DFT results

Compound, System, Theory, Remark, Harmonic freq. (intensity-weighted avg.) [cm^-1]
"NH₂/NH-terminated β-Si₃N₄(0001) (6.0 NH₂ nm⁻², 6.0 NH nm⁻²)", "band of the wag of NH2 bonded to Hf (mixed with the torsion of NH2 bonded to Hf; 3 modes per cell) at the reacting site after the step N-HfCl(NH2)2* + NH3 → N-Hf(NH2)3* + HCl (earlier: HfCl4 binds at N-H and loses Cl as HCl, then NH3 replaces the grafted group's Cl with NH2, releasing HCl (twice)), computational cell 1.5 nm² in area", rev-vdW-DF2, "such values missed their lab check in r2SCAN+rVV10; the product may have lower forms; less sure, as it couples to atoms that were held", 445